First-principles data

AFQMC on cohesion (with the RPA's size correction) predicts that K2NiF4-type Ca2GeO4 (I4/mmm) has an atomisation energy per atom calculated with AFQMC of 5.372 eV per atom and a ratio of the correlation contribution to the total cohesive energy of 36 %.

AFQMC on cohesion (with the RPA's size correction) gives B2BiO6Sc (R-3) an atomisation energy per atom calculated with AFQMC of 6.18 eV per atom and a ratio of the correlation contribution to the total cohesive energy of 33 %.

AFQMC on cohesion (with the RPA's size correction) predicts that N2SrTi (P4/nmm) has an atomisation energy per atom calculated with AFQMC of 5.46 eV per atom and a ratio of the correlation contribution to the total cohesive energy of 51 %.

AFQMC on cohesion (with the RPA's size correction) predicts that Al2MgN4Si (I-42m) has an atomisation energy per atom calculated with AFQMC of 5.562 eV per atom and a ratio of the correlation contribution to the total cohesive energy of 36 %.